Compound  Case  Theory  Remark  Result
the reaction Rh(acac)3* → Rh(CH3C(O)CHC(CH2)O)(acac)2* + H* on Rh(211) precovered with 11.2 B per nm²  1.78 nm² cell, acac: acetylacetonate  optB88-vdW//rev-vdW-DF2  the same calculation in rev-vdW-DF2 missed its lab check on clean surfaces' barriers; the surface itself rearranges  activation barrier from the adsorbed reactant 0.83 eV
reaction Ru(C6H6)(chd)* → Ru(chd)* + C6H6* on Ru(10-15) precovered with 11.8 H per nm²  1.69 nm² cell, chd: 1,3-cyclohexadiene  RPBE//rev-vdW-DF2  an adsorbate's ring lies on the surface, and has nearly left its metal; the reactant is unbound in this method, so this means little  activation barrier from the adsorbed reactant 0.38 eV
H loss from adsorbed CH3OH to give CH2OH* and H* on Ir(111) after preadsorption of 1.9 C5H5 per nm²  in-plane cell area 1.61 nm²  optB88-vdW//rev-vdW-DF2  the same calculation in rev-vdW-DF2 missed its lab check on clean surfaces' barriers; the layer has a lower arrangement that the search missed  activation barrier from the adsorbed reactant 0.86 eV; reverse activation barrier from the separately adsorbed products 1.00 eV